First-principles data

RbBS2(11-20) surface in R-3c, 7.9 Å thick by HISS+SOC -> valence band maximum below the vacuum level 4.83 eV
Rb2CuAuCl2Br4 in I4/mmm, (100) surface, 11.1 Å film by HSE06 -> valence band maximum below the vacuum level 6.44 eV
Mg2Cd2HgTe5 in Imm2, (100) surface, 9.2 Å film by WC -> valence band maximum below the vacuum level 5.46 eV
lonsdaleite Si(10-11) surface, 4.4 Å slab, dangling bonds saturated with H by TASK -> valence band maximum below the vacuum level 5.24 eV
HfGeO4(100) surface in P-421m, 4.6 Å thick by LDA -> valence band maximum below the vacuum level 7.93 eV
ZrI2, substitutional sulfur on the iodine site (S_I) (site 1 of 2) in a sheet, on 1 of 24 sublattice sites by HISS (remark: doubtful) -> valence band maximum below the vacuum level 4.46 eV
KZn4P3(11-20) surface in R-3m, 10.0 Å thick by HSE06 -> valence band maximum below the vacuum level 4.60 eV
Sr3BeN2O(110) surface in P4/mmm, 10.6 Å thick by HISS -> valence band maximum below the vacuum level 3.52 eV
IrAsTe in P213, (001) surface, 6.2 Å film by BLYP -> valence band maximum below the vacuum level 4.50 eV
BiRhBr6 in C2, sheet, 3 layers by rVV10 -> valence band maximum below the vacuum level 6.33 eV
WMo2S6 in Cm, sheet, 2 layers by rVV10 (remark: doubtful) -> valence band maximum below the vacuum level 5.60 eV
Cd5Se2Te3(100) surface in Imm2, 9.0 Å thick by vdW-DF2 -> valence band maximum below the vacuum level 5.70 eV
CaSb2O4 in C2/m, two-dimensional structure, N = 2 layers by r2SCAN+rVV10 -> valence band maximum below the vacuum level 5.25 eV
GeP in R3m, two-dimensional structure, layer count 1 by rVV10 -> valence band maximum below the vacuum level 5.89 eV
Cs2CaCd2S4 in C2/m, (010) surface, 6.3 Å film by r²SCAN (remark: doubtful: the cell's symmetry or starting geometry may have kept it from a lower structure) -> valence band maximum below the vacuum level 3.75 eV
ZnO(001) surface in Pbca, 8.4 Å thick by PBEsol -> valence band maximum below the vacuum level 6.11 eV [expt.: ZnO (P63mc): ionisation energy = 7.7 eV (hole-blocking layer, quoted as HOMO level)]